Simulation summary

1. α-Sn: DFT-PBEsol average DOS within approximately ±0.2 eV of the Fermi level 0.069 states/eV per atom
2. Y2Se3, sheet: DFT-PBE E_vac − E_VBM 6.65 eV
3. CrZrNbN3 in I4mm, under biaxial strain of +1% in the (001) plane: PET-OMat-S (machine-learned potential) cell volume per atom 11.0 A^3/atom
4. VInP2Cl2 in Pm: rev-vdW-DF2 maximum local spin moment 1.751 μB
5. alpha-quartz SiO2, under biaxial strain of -1% in the (0001) plane: DFT (LDA) elastic strain energy 0.986 meV per atom, average in-plane stress (σxx + σyy)/2 (tensile > 0) -0.876 GPa
6. rock-salt VH: DFT-PBE theoretical density 5.622 g/cm3, average nearest-neighbour interatomic distance 1.972 Å, lattice constant a 3.945 Å, average distance from the H site to its 6 nearest neighbors 1.972 Å; vs experiment: VH (phase not stated): density = 5.4 g/cm³
7. O3-NiNaO2 in R-3m, pressurized to 5 GPa: DFT-PBE magnetic moment per atom 0.25 μB/atom
8. Cd2SeTe in P-4m2: DFT-PBE cell volume per atom 33.1 A^3/atom